DFT results

r2SCAN predicts that one hydrogen atom per cell adsorbed on MnP-type PtSi(010) (A = 134 Å² per surface cell) (remark: not checked against measurements) has a fraction of reflected electrons with conserved in-plane wavevector of 0.72 and a R_inter (fraction of electrons reflected into another band) of 0.26. r2SCAN predicts that O/Rh(100) (fcc Rh) at 7.8 O atoms/nm² after random deposition and annealing (ensemble average over 2 supercells, each 116 Å² in surface area) (remark: not checked against measurements) has a fraction of reflected electrons with conserved in-plane wavevector of 0.20 and a R_inter (fraction of electrons reflected into another band) of 0.52.